When H at an interstitial site in corundum (Al2O3) (in the q = +1 charge state) is calculated with DFT-r2SCAN, the distance from H to O (the nearest O) is 1.00 Å, the stretching force constant between H and O (the nearest O) is 32.5 eV/Å², the distance from H to O (the 2nd nearest O) is 1.70 Å, the stretching force constant between H and O (the 2nd nearest O) is -2.0 eV/Å², the distance from H to Al (the nearest Al) is 2.02 Å and the stretching force constant between H and Al (the nearest Al) is 3.7 eV/Å².
When interstitial H in monoclinic HfO2 [P21/c] (charge -1) is calculated with DFT-r2SCAN, the distance from H to O (the 2nd nearest O) is 2.16 Å, the stretching force constant between H and O (the 2nd nearest O) is 3.0 eV/Å², the distance from H to O (the 3rd nearest O) is 2.16 Å, the stretching force constant between H and O (the 3rd nearest O) is 3.6 eV/Å², the distance from H to O (the 4th nearest O) is 2.23 Å and the stretching force constant between H and O (the 4th nearest O) is 2.9 eV/Å².